Computed values

crystal; functional; total magnetic moment per atom [Bohr magnetons per atom]
L21 Fe2TiSb; DFT-r2SCAN; 0.00